Computed values

crystal, case, method, remark, "Gibbs free energy of the second intermediate (bond cleaved, new group on the central atom) relative to the separated reactants at 25 °C [kJ/mol]", Gibbs free energy of TS3 (H transfer) relative to the separated reactants at 25 °C [kJ/mol]
reaction of aqueous HF2⁻ with the Si(OH)3–AsH2 cluster (As-doped Si model) breaking the Si–As bond, "1 M etchant, 3 more waters treated explicitly, associative channel", LC-ωPBE-D3(BJ)/SMD//B3LYP-D4, this method missed its lab check, 22.6, 22.3